First-principles data

At the r2SCAN on HSE06 geometries level, the Cl-Nb pair (Cl_{O}–Nb_{Zr}) in monoclinic zirconia (space group P21/c, No. 14) (charge 0, spin 1, on the O site with 3 Zr at a mean 2.09 Å, about C1 symmetry, nucleus: Zr with 6 O at 2.04 to 2.26 Å and 1 Cl at 2.62 Å, 3.6 Å from the atom with the most spin) (remark: not checked against measurements) shows a ⁹¹Zr nuclear quadrupole coupling constant (NQCC) of -37.5 MHz.